DFT results

Within PBEsol+D3(BJ), rhombohedral AgF$_2$H (R$\bar{3}$m) (remark: doubtful) is found to have a harmonic mean of the directional hole effective masses of 5.134 m_0.

rhombohedral ordered Sn$_{0.2}$Si$_{0.8}$C (R3m) (at p = 6 GPa) was studied in GFN1-xTB (tight binding), where its computed bandgap energy equals 2.0 eV.

Cu2InScO4 (P-31m) (+1.5% uniaxial strain along [0001]) was studied in CHGNet 0.3.0+D3(BJ) (machine-learned potential), where its mean atomic volume equals 13 Å³/atom.

Within PBE, orthorhombic AgAu$_5$Sn$_2$ (Amm2) (at p = 5 GPa) is found to have a density of states within about 0.2 eV of the Fermi energy of 0.329 states/eV per atom.

Within PBE+D3(BJ), trigonal SSeZr (P3m1) is found to have a mean atomic volume of 23 Å³/atom.

monoclinic Hf$_2$O$_8$VZr (C2/m) was studied in PBEsol (remark: doubtful), where its density of states within about 0.4 eV of the Fermi energy equals 0.211 states/eV per atom and its spin polarization near E$_F$ equals 99.90 %.

Within PW91, a 2D sheet of S$_2$W (+2% in-plane uniaxial strain perpendicular to the shortest lattice vector) (remark: without LO-TO splitting) is found to have a highest optical phonon frequency at Γ of 420 cm⁻¹.

AuCu3-type LuPt$_3$ was studied in LDA, where its computed bandgap energy equals 0.0 eV.